Calculated properties

Within HSE06 on r2SCAN geometries, a Zn atom (neighbours O at 1.85, 1.90 and 2.00 Å; H at 1.81 Å; nearest metal Zn at 2.83 Å; 1.81 Å from the defect) at interstitial H (charge 0; as H on metal; nearest metals Zn at 1.8 Å, Zn at 1.8 Å, Zn at 2.1 Å, Zn at 2.4 Å and Ga at 3.0 Å) in amorphous indium gallium zinc oxide with an atomic ratio of In:Ga:Zn = 1:3:6 (remark: a learned potential made the glass; the structure isn't a minimum in HSE06; the isotropic part lacks core polarization; this form is never the stable one in HSE06) is found to have a ⁶⁷Zn isotropic hf coupling of -34.3 MHz, a smallest-magnitude principal value of the ⁶⁷Zn hyperfine tensor of -21.5 MHz, a ⁶⁷Zn hyperfine tensor eigenvalue of second-largest magnitude of -35.4 MHz and a largest-magnitude principal value of the ⁶⁷Zn hyperfine tensor of -46.2 MHz.
A Zn atom (neighbours O at 1.94, 1.95 and 2.01 Å; nearest metal Zn at 2.97 Å; 1.95 Å from the defect) at an O vacancy (charge +1; the missing O was bonded to 1 Ga and 2 Zn; nearest metals Ga at 1.8 Å, Zn at 2.0 Å, Zn at 2.7 Å, Zn at 2.8 Å and Zn at 2.8 Å) in amorphous Ga-Zn oxide (Ga:Zn = 1:5) was studied in DFT-r2SCAN (remark: not checked against measurements; a learned potential made the glass; the isotropic part lacks core polarization; this form is never the stable one in HSE06), where its ⁶⁷Zn isotropic hf coupling equals 60.5 MHz, its smallest-magnitude principal value of the ⁶⁷Zn hyperfine tensor equals 53.2 MHz, its ⁶⁷Zn hyperfine tensor eigenvalue of second-largest magnitude equals 56.5 MHz and its largest-magnitude principal value of the ⁶⁷Zn hyperfine tensor equals 71.8 MHz.
Within HSE06 on r2SCAN geometries, a Zn atom (neighbours O at 1.86, 1.90 and 2.05 Å; nearest metal In at 2.95 Å; 1.92 Å from the defect) at an O vacancy (charge +1; the missing O was bonded to 1 In and 3 Zn; nearest metals Zn at 1.9 Å, Zn at 2.1 Å, In at 2.1 Å, Zn at 2.5 Å and Ga at 3.3 Å) in amorphous InGaZnO<sub>4</sub> (remark: not checked against measurements; a learned potential made the glass; it may ionize in a larger cell; the isotropic part lacks core polarization; this form is never the stable one in HSE06) is found to have a ⁶⁷Zn isotropic hf coupling of 161 MHz, a smallest-magnitude principal value of the ⁶⁷Zn hyperfine tensor of 153 MHz, a ⁶⁷Zn hyperfine tensor eigenvalue of second-largest magnitude of 156 MHz and a largest-magnitude principal value of the ⁶⁷Zn hyperfine tensor of 174 MHz.
Within HSE06 on r2SCAN geometries, a Zn atom (neighbours O at 1.92, 1.97, 1.99 and 2.14 Å; nearest metal Ga at 3.00 Å; 4.4 Å from the defect) at an O vacancy (charge +1; the missing O was bonded to 4 Zn; nearest metals Zn at 1.7 Å, Zn at 1.7 Å, Zn at 2.2 Å, Zn at 3.2 Å and Zn at 3.3 Å) in a-Ga-Zn-O (cation ratio Ga:Zn = 1:2) (remark: not checked against measurements; a learned potential made the glass; the structure isn't a minimum in HSE06; the isotropic part lacks core polarization; this form is never the stable one in HSE06) is found to have a ⁶⁷Zn isotropic hf coupling of 9.7 MHz, a smallest-magnitude principal value of the ⁶⁷Zn hyperfine tensor of 8.9 MHz, a ⁶⁷Zn hyperfine tensor eigenvalue of second-largest magnitude of 9.0 MHz and a largest-magnitude principal value of the ⁶⁷Zn hyperfine tensor of 11.1 MHz.
Within LAK on r2SCAN geometries, a Zn atom (neighbours O at 1.88, 1.98, 1.99 and 2.05 Å; nearest metal Zn at 2.83 Å; 4.65 Å from the defect) at an O vacancy (charge +1; the missing O was bonded to 1 Ga and 3 Zn; nearest metals Zn at 1.6 Å, Zn at 1.7 Å, Zn at 2.4 Å, Ga at 3.1 Å and Ga at 3.3 Å) in amorphous Ga-Zn oxide (Ga:Zn = 1:1) (remark: not checked against measurements; a learned potential made the glass; the isotropic part lacks core polarization; this form is never the stable one in HSE06) is found to have a ⁶⁷Zn isotropic hf coupling of 9.7 MHz, a smallest-magnitude principal value of the ⁶⁷Zn hyperfine tensor of 9.0 MHz, a ⁶⁷Zn hyperfine tensor eigenvalue of second-largest magnitude of 9.4 MHz and a largest-magnitude principal value of the ⁶⁷Zn hyperfine tensor of 10.6 MHz.
A Zn atom (neighbours O at 1.93, 1.96, 2.02 and 2.07 Å; nearest metal In at 2.86 Å; 4.72 Å from the defect) at an O vacancy holding one H (charge 0; as H on metal; the missing O was bonded to 2 In and 2 Zn; nearest metals In at 1.8 Å, In at 2.0 Å, In at 2.5 Å, Zn at 2.5 Å and Zn at 2.8 Å) in amorphous indium gallium zinc oxide with an atomic ratio of In:Ga:Zn = 5:1:6 was studied in DFT-r2SCAN (remark: not checked against measurements; a learned potential made the glass; it may ionize in a larger cell; the isotropic part lacks core polarization; this form is never the stable one in HSE06), where its ⁶⁷Zn isotropic hf coupling equals 15.1 MHz, its smallest-magnitude principal value of the ⁶⁷Zn hyperfine tensor equals 14.3 MHz, its ⁶⁷Zn hyperfine tensor eigenvalue of second-largest magnitude equals 14.6 MHz and its largest-magnitude principal value of the ⁶⁷Zn hyperfine tensor equals 16.4 MHz.
A Zn atom (neighbours O at 1.94, 1.96, 1.96 and 2.03 Å; nearest metal Zn at 2.64 Å; 3.41 Å from the defect) at an O vacancy (charge +1; the missing O was bonded to 1 Ga and 2 Zn; nearest metals Ga at 1.7 Å, Zn at 1.9 Å, Zn at 2.8 Å, Ga at 3.3 Å and Zn at 3.4 Å) in amorphous indium gallium zinc oxide with an atomic ratio of In:Ga:Zn = 1:1:4 was studied in HSE06 on r2SCAN geometries (remark: not checked against measurements; a learned potential made the glass; the isotropic part lacks core polarization; this form is never the stable one in HSE06), where its ⁶⁷Zn isotropic hf coupling equals -8.2 MHz, its smallest-magnitude principal value of the ⁶⁷Zn hyperfine tensor equals -8.1 MHz, its ⁶⁷Zn hyperfine tensor eigenvalue of second-largest magnitude equals -8.2 MHz and its largest-magnitude principal value of the ⁶⁷Zn hyperfine tensor equals -8.4 MHz.